LAK on r2SCAN geometries run on amorphous InGaZnO_x (In/Ga/Zn molar ratio 1/3/6), O atom (bonded to 2 Ga and 1 Zn; 2.93 Å from the defect) at an O vacancy holding one H (charge +1; as H on metal; the missing O was bonded to 1 Ga and 3 Zn; nearest metals Ga at 1.7 Å, Zn at 2.1 Å, Zn at 2.4 Å, Zn at 2.8 Å and Zn at 3.3 Å) (remark: such values missed their lab check; a learned potential made the glass) finished: ¹⁷O C_Q = 5.33 MHz
r2SCAN run on 3C-SiC in F-43m, Sr on C's site, charge +4 (remark: rough, as an atom is too loosely held to be harmonic) finished: force constant k of the Sr–Si stretch (4 nearest Si atoms) = 7.6 eV/Å²
r2SCAN on r2SCAN+rVV10 geometries run on TiN(111) with a mixed O/OH termination (O:OH = 2:1) filling all sites of the next N layer, surface Ti atom (bonded to 2 O and 3 N, and to O of the adsorbate; 1.1 Å below the adsorbate-free surface's top heavy atom; one of 2 alike) beside adsorbed atomic O, surface concentration Γ = 1.08 nm⁻² (remark: an idealized termination; a bond of the surface opens) finished: ground-state q_Bader(Ti) = 1.99 e, Bader atomic charge q(Ti) in the core-hole final state, hole charge counted = 1.61 e
r2SCAN-D4//ωB97X-D3(BJ) run on gaseous LaF, name: lanthanum monofluoride (remark: not a one-electron transition, so may not be a spectrum's first strong band) finished: ionization energy without geometry relaxation = 5.63 eV